Computed values

## BaPd₆Sb₄ (barium palladium antimonide) (P6̄m2, No. 187), Bi dopant on a Sb site (Bi(Sb)) (9-fold site), 1 of 12 replaced
r²SCAN results
substitutional energy: 0.61 eV

## InGa₄AlSb₆ (indium gallium aluminum antimonide) (Pm, No. 6), Ge dopant on an Al site (Ge(Al)), 1 of 4 replaced
PBEsol+D3(BJ) results
remark: doubtful: it includes the strain energy of another functional's geometry
substitutional energy: 0.75 eV

## Ta₂Ru intermetallic (P3̄m1, No. 164), Ti dopant on a Ta site (Ti(Ta)) (next to 5 Ru and 3 Ta), 1 of 24 replaced
r²SCAN results
substitutional energy: -0.39 eV

## PtTaSSe₃ (P3m1, No. 156), Cl dopant on a Se site (Cl(Se)) (site 3 of 3), 1 of 12 replaced
MS1 results
remark: doubtful: it includes the strain energy of another functional's geometry
substitutional energy: 0.74 eV

## NbRu₂Al intermetallic (Fm3̄m, No. 225), Ag dopant on a Nb site (Ag(Nb)), 1 of 8 replaced
PET-MAD-S 1.6 (machine-learned potential) results
substitutional energy: 2.77 eV

## GaBPAs (R3m, No. 160), Si dopant on a Ga site (Si(Ga)), biaxially strained by -1.2% in the ordered crystal's own (0001) plane, 1 out of 7
GGA-PBEsol results
remark: doubtful
substitutional energy: 0.66 eV

## KCdCO3F (P-6c2), Cl substituting for O, 1 in 18
GGA-PBEsol results
substitutional energy: 4.12 eV

## Cr₂Ta₂C₃ (chromium tantalum carbide) (P1̄, No. 2), W dopant on a Ta site (W(Ta)), 1 of 10 replaced
LDA results
remark: doubtful: it includes the strain energy of another functional's geometry
substitutional energy: 1.44 eV

## Y2NiGe6 (Pm), Zr substituting for Y (10-fold site), 1 in 8
PET-OMat-S (machine-learned potential) results
substitutional energy: 0.54 eV

## Sn₃Si₁₃ (tin silicide) (Cm, No. 8), Co dopant on a Si site (Co(Si)) (site 5 of 13), 1 of 26 replaced
GGA-PBEsol results
remark: doubtful: it relaxed to a cell whose proportions differ from the given one's by over 8%
substitutional energy: 1.05 eV

## GaIn₅N₄As₂ (P1, No. 1), Sn dopant on an As site (Sn(As)) (next to 1 Ga and 3 In), 1 of 4 replaced
PET-OMAD-S (machine-learned potential) results
substitutional energy: 1.44 eV

## Ca5Ge3O (Fmmm), Si substituting for Ge (8-fold site), 1 in 12
GGA-PBEsol results
substitutional energy: 0.50 eV

## vacancy-ordered double perovskite HfRb₂Cl₆ (Fm3̄m, No. 225), Sc dopant on a Hf site (Sc(Hf)), 1 of 4 replaced
HSE results
remark: doubtful: it includes the strain energy of another functional's geometry
substitutional energy: 2.66 eV

## HfTaNbC3 (P4mm), W substituting for Ta (site 2 of 2), 1 in 8
GGA-PBEsol results
substitutional energy: 1.68 eV

## BaCaZnSe₃ (barium calcium zinc selenide) (Cmcm, No. 63), La dopant on a Ca site (La(Ca)), 1 of 6 replaced
SOGGA results
remark: doubtful: it includes the strain energy of another functional's geometry
substitutional energy: 0.30 eV

## stannite Cu2ZnGeSe4 (I-42m), Nb substituting for Cu, 1 in 8
HSE results
substitutional energy: 2.11 eV

## Mg3Cd2HgS6 (P3m1), Li substituting for Hg, 1 in 4
HSE results
remark: doubtful: it includes the strain energy of another functional's geometry
substitutional energy: -0.51 eV

## ScInTe3 (Cc), Bi substituting for Te (next to 1 In and 2 Sc), 1 in 18
PET-OMat-S (machine-learned potential) results
remark: doubtful: it includes the strain energy of another functional's geometry
substitutional energy: 1.76 eV

## NbPdCu4 (F-43m), Mo substituting for Nb, 1 in 4
GGA-PBEsol results
substitutional energy: 1.42 eV

## BiAt (C2/m, No. 12), Pb dopant on a Bi site (Pb(Bi)) (5-fold site), 1 of 12 replaced
MS0 results
remark: doubtful: it includes the strain energy of another functional's geometry
substitutional energy: -0.07 eV

## CoPt2Ni9 (P4/mmm), Ga substituting for Pt, 1 in 8
PET-OMat-S (machine-learned potential) results
substitutional energy: -0.75 eV

## Ga₈P₇As (Fmm2, No. 42), Ge dopant on a P site (Ge(P)) (site 3 of 3), 1 of 14 replaced
r²SCAN results
remark: doubtful
substitutional energy: 1.66 eV

## GaIn₅P₂Sb₄ (P1, No. 1), Sn dopant on an In site (Sn(In)) (site 3 of 5), 1 of 10 replaced
LDA results
remark: doubtful: it includes the strain energy of another functional's geometry
substitutional energy: 0.63 eV

## C54 TiSi₂ (Fddd, No. 70), In dopant on a Ti site (In(Ti)), 1 of 12 replaced
MACE-MPA-0 (machine-learned potential) results
substitutional energy: 3.93 eV